First-principles data

MACE-MPA-0 (machine-learned potential) predicts that CoNi2Si6 (No. 71) has an E_form of -0.42 eV atom⁻¹.